Calculated properties

We ran r²SCAN+U on AlCrO3 [R-3] and found that its bulk/shear modulus ratio is 1.73, its longitudinal sound velocity is 9.67 km s⁻¹, its shear-wave speed c_s is 5.52 km s⁻¹, its average sound velocity is 6.13 km s⁻¹, its Debye temp. is 874 K and its minimum lattice thermal conductivity is 2.6 W/(m K). When anti-K2NiF4-type Br2K4O is calculated with r²SCAN+rVV10, the bulk/shear modulus ratio is 2.03, the longitudinal sound velocity is 3.57 km s⁻¹, the shear-wave speed c_s is 1.95 km s⁻¹, the average sound velocity is 2.17 km s⁻¹, the Debye temp. is 207 K and the minimum lattice thermal conductivity is 0.43 W/(m K).